Calculated properties

Y2S2Se [Immm] was studied in PBEsol, where its B_0 equals 54 GPa.
NiO2F [C2221] was studied in MS-PBEl (remark: doubtful: a missing or small moment may come from starting with too little spin, or none), where its N(E) within ~0.2 eV of E_F equals 0.527 states/eV per atom.
Fe3Si4 [C2/m] was studied in PBEsol, where its N(E) within ~0.2 eV of E_F equals 0.836 states/eV per atom, its spin polarization around the Fermi energy equals 0.58 % and its maximum local spin moment equals 0.349 μB.
Au3In5Sn [P3m1] was studied in r²SCAN, where its N(E) within ~0.4 eV of E_F equals 0.326 states/eV per atom.
Within r²SCAN, indium-site tantalum in 2H-indium arsenide (1 in 18) (remark: doubtful: the moment doesn't fit the electron count, so bands are partly filled on this k-mesh) is found to have a total magnetization of the cell of 1.75 μB and a maximum local spin moment of 0.955 μB.
AlZn2AgSe4(100) [I-42m] (14.4 Å film) was studied in r²SCAN, where its computed E_gap equals 1.37 eV.
ordered Mg0.75Cd0.25S0.75Se0.25 [Pmmm] was studied in MACE-MPA-0 (machine-learned potential), where its mean atomic volume equals 19.4 A^3/atom.
Ca2Ag7Al3 [P2/m] was studied in PBEsol, where its N(E) within ~0.4 eV of E_F equals 0.409 states/eV per atom.
Nitrogen-site phosphorus (site 3 of 6) in ordered Sc0.5Al0.5N [Pm] (1 in 12) was studied in PET-MAD-S 1.6 (machine-learned potential), where its energy of substitution equals 4.74 eV.
Germanium-site vanadium in Hf3Ge2 [P4/mbm] (1 in 12) was studied in LDA (remark: doubtful: it includes the strain energy of another functional's geometry), where its energy of substitution equals 2.79 eV.
Within PBEsol, Cs2N3Br(100) [P4/mbm] (12.5 Å film) is found to have a specific surface energy of 0.16 J/m^2.
Chlorine-site sulfur in Cu2Te2O5Cl2 [P-4] (1 in 8) was studied in r²SCAN (remark: not the ground state), where its total magnetization of the cell equals 7 μB and its maximum local spin moment equals 0.661 μB.
A neutral palladium vacancy in PdF5 [C2/c] (36-atom cell, Pd-rich) was studied in rVV10, where its formation enthalpy equals 6.44 eV.
A (001) surface slab of ZnNaKSe2 (about 8 Å thick (on the ordered crystal's own axes), with S for the outermost Se) was studied in HSE06, where its computed minimum vertical band gap equals 3.074 eV.
Within HSE06, neutral carbon on the aluminum site in AlMoTiC [P6_3mc] (32-atom cell, from the pure elements) (remark: doubtful: it includes the strain energy of another functional's geometry) is found to have a formation enthalpy of 4.87 eV.
Within r²SCAN, Ga8Ni6Mg [R-3] is found to have a N(E) within ~0.4 eV of E_F of 0.317 states/eV per atom.